With hybrid DFT (HSE06), we obtain for Li substituting for Ti in TiS [P63/mmc] (1 in 18) (remark: doubtful: it includes the strain energy of another functional's geometry) a substitutional energy of 0.66 eV.